{"compound": "hafnium zirconate", "space_group": "Pc", "system": "Mg_Hf–Ta_Hf center, an ordered alloy, in its lowest form at each charge", "method": "HSE06", "remark": "the supercell may bias an open shell's anisotropy; not checked against measurements", "dΔE_f/dε for (001) in-plane biaxial strain (positive in tension), q = -2, εF = 0 at the VBM [meV/%]": 13, "linear coefficient of E_f(ε) for uniaxial stress in the [100] direction, ε > 0 in tension, charge state -2, εF at the VBM [meV/%]": 46}
{"compound": "tantalum heminitride", "space_group": "P-31m", "system": "Rh_N defect, the lowest of the inequivalent sites", "method": "r²SCAN", "Bader charge on Rh [e]": -1.59, "local magnetic moment on Rh [Bohr magnetons]": 0, "V_rel [Å³]": 16.0, "nearest Rh–Ta separation [angstrom]": 2.30}
{"compound": "SiF3–N(CH3)2 + H2O (aqueous Si–N cleavage, SiCN cluster model)", "system": "3 further explicit waters, in pure water, associative path", "method": "B3LYP-D4/C-PCM", "remark": "this method missed its lab check; ωB97M-V's Si-N barriers are far below those from measured etch rates", "ΔG at 25 °C from the lower to the upper of the two points defining the ωB97M-V barrier [kJ mol⁻¹]": 45.7}
{"compound": "OSG network (SiCOH) of composition Si22C22O33H66 with as many CH3 groups as silicon atoms", "system": "reaction Si-O + H2S → Si-SH + H-O of one molecule with one Si-O bond, at one 1.65 Å bond picked for a low product, with the attacked Si bonded to 3 O and 1 C, and the leaving O to 2 Si at an angle of 128° to the bond", "method": "PBE0-D3(BJ) on r²SCAN+rVV10 geometries", "remark": "the glass is a bond-switching model", "theoretical Γ-point band gap of the cell before the molecule is introduced [eV]": 7.60, "theoretical zone-center band gap of the supercell with the intact molecule next to the reaction site [eV]": 6.72, "theoretical HOMO–LUMO gap of the transition-state cell at Γ [eV]": 6.23, "theoretical Γ-point band gap of the product supercell [eV]": 7.17}
{"compound": "CoSi2", "space_group": "Fm-3m", "system": "Re on Si's site, rich limits set by the pure elements or spontaneous vacancies, ignoring other compounds", "method": "PBEsol on r²SCAN geometries", "remark": "not checked against measurements", "solution energy of Re under Co-rich conditions, relative to bulk Re [eV]": 0.16, "solution energy of Re under Si-rich conditions, relative to bulk Re [eV]": 1.03}
{"compound": "clean rutile TiO2(110)", "system": "C atom (in CHO2; bonded to H and 2 O) of reacted HCOOH (split into CHO2 (on Ti) and H (on O)), coverage 0.87 per nm²", "method": "r²SCAN ΔSCF on r²SCAN+rVV10 geometries", "remark": "not checked against measurements; other products may be lower; less sure, as electrons probably drifted into a level that the hole pulls down", "C 1s binding energy shift vs. gaseous HCOOH (reference C bonded to H and 2 O) [eV]": -1.20, "final-state component of the C 1s core-level shift (CLS) vs. C bonded to H and 2 O in gas-phase HCOOH [eV]": -2.47}
{"compound": "hexagonal lanthanum(III) oxide", "space_group": "P-3m1", "system": "N_O defect, charge +4, at a 4-fold site of O, C1 but nearly Cs symmetry", "method": "RPBE at r²SCAN's lattice", "average distance between the defect N atom and 2 neighboring O atoms [angstrom]": 1.380}
{"compound": "bare Si0.5Ge0.5(100) slab with surface dimers buckled in a p(2 × 2) pattern", "system": "O atom (bonded to 2 O) of intact adsorbed O3, coverage 0.82 per nm²", "method": "r²SCAN on r²SCAN+rVV10 geometries", "remark": "one random arrangement of the alloy; at best metastable, as a reacted form is lower", "Bader effective charge of oxygen in the ground state [e]": -0.06}
{"compound": "missing W atom near the interface between an amorphous HfO2 overlayer and monolayer WS2", "system": "3.1 Å into the monolayer WS2 from interface 2, at a site bonded to 6 S", "method": "HSE06+D3(BJ)", "remark": "one site in one model; a metastable level; not converged with the cell's size; this method missed its lab check", "trap energy above the valence band of 1L WS2, +2/0 transition [eV]": 0.67}
{"compound": "clean Au(111)", "system": "ordered monolayer of the alcohol C8H18O (R-OH → RO* + ½ H2, R = octyl), 3.92 molecules per nm², 2 per cell", "method": "optB88-vdW on rev-vdW-DF2 geometries", "remark": "not checked against measurements; noisy by about 0.05 eV; without the herringbone reconstruction", "work function of the bare surface [eV]": 5.51}
{"compound": "Hf(HN(CH3)2)(N(CH3)2)2(NH2)Cp adsorbed on Hf/N-terminated HfN(100)", "method": "rev-vdW-DF2", "remark": "this method missed its lab check", "energy of formation from Hf(s), CH4(g), NH3(g) and H2(g) [eV]": 5.40}
{"compound": "reaction Rh(CH2CHCH2)(CO)2* → Rh(CH2CHCH2)(CO)* + CO* on Si-terminated MnP-type RhSi(011) (axes b < a < c) precovered with 3.8 CH2CHCH2 per nm²", "system": "1.58 nm² cell", "method": "r²SCAN+rVV10//rev-vdW-DF2", "remark": "the same calculation in rev-vdW-DF2 missed its lab check on clean surfaces' barriers; the layer has a lower arrangement that the search missed; the layer rearranges into a higher form than its reference, and a lower one may exist; any barrier to entering the layer is left out", "apparent activation barrier, referenced to the gas-phase reactant [eV]": -1.69}